Simulation summary

With PBEsol+SOC + Landauer transport, we obtain for the bcc Mo(110) / C11b WSi2(110) junction (from bottom to top, interface supercell of 10:4 surface cells, strain no more than 0.7%, close-packed rows 5° off those of the crystal before) (remark: the same calculation in r2SCAN missed its lab check on sharp joins of pure metals; an idealized interface; sensitive to the cell, as the crystal has few channels; a lower structure may exist) a specific resistance of 8.59 fΩ m², a mean electron reflection probability (incident from the lower Mo) of 93.4 %, a mean electron reflection probability (incident from the upper WSi2) of 41.1 % and a Landauer conductance per area of 0.07826 ×10¹⁵ S/m².